Computed values

Q: What does HSE give for a neutral missing arsenic atom (site 4 of 4) in Ga3In5P3As5 (Pmm2) (32-atom simulation cell, with respect to the elemental phases) (remark: doubtful: it includes the strain energy of another functional's geometry)?
A: The formation energy is 3.05 eV.

Q: What does r²SCAN give for a neutral lithium interstitial defect in PdK2O2 (Cmc21) (30-atom simulation cell, with respect to the elemental phases)?
A: The formation energy is 1.10 eV.

Task: estimate the GGA-PBEsol result for neutral silver on the zinc site in ZnAg2La (R-3m) (32-atom simulation cell, with respect to the elemental phases).
Answer: formation energy 0.16 eV

Q: What does r²SCAN give for a neutral missing palladium atom (14-fold site) in Al3Pd4Y (R-3m) (32-atom simulation cell, with respect to the elemental phases)?
A: The formation energy is 1.99 eV.

Task: estimate the r2SCAN+D3(BJ)-ATM result for a neutral O interstitial in Ti5Al2C2N (R-3m) (40-atom cell, from the pure elements).
Answer: formation energy -3.95 eV

Q: What does GGA-PBEsol give for a neutral missing silver atom in AgPd2Zr (P4/mmm) (32-atom simulation cell, with respect to the elemental phases)?
A: The formation energy is 1.14 eV.

Q: What does r²SCAN give for a neutral Te vacancy (site 1 of 2) in Cd4HgS3Te2 (Cm) (30-atom cell, from the pure elements)?
A: The formation energy is 2.11 eV.

Q: What does r2SCAN+rVV10 give for a neutral missing selenium atom (site 5 of 6) in a sheet of SnTiSSe3 (36-atom simulation cell, with respect to the elemental phases) (remark: doubtful: it includes the strain energy of another functional's geometry)?
A: The formation energy is 0.64 eV.

Task: estimate the GGA-PBEsol result for a neutral hydrogen interstitial defect in Zr4Sc (C2/m) (30-site supercell, μ_Sc at the Sc-rich limit).
Answer: formation energy -0.82 eV

Task: estimate the SevenNet-l3i5 (machine-learned potential) result for neutral vanadium on the tantalum site (next to 1 Hf, 3 Ta and 12 V) in V8Ta3Hf (P3m1) (36-atom simulation cell, with respect to the elemental phases).
Answer: formation energy 0.92 eV

Task: estimate the GGA-PBEsol result for neutral silver on the copper site (site 1 of 2) in Cu2AgI4 (I-4) (35-atom simulation cell, with respect to the elemental phases).
Answer: formation energy 0.07 eV

Task: estimate the DFT-LDA result for a neutral missing lead atom (site 4 of 4) in HgPb7Te8 (Pmmm) (32-atom simulation cell, with respect to the elemental phases) (remark: doubtful: it includes the strain energy of another functional's geometry).
Answer: formation energy 2.20 eV